{"compound": "Bi1 N1 O1 Th2", "space_group": "No. 156", "method": "r2SCANh", "enthalpy of formation [eV per atom]": -2.2}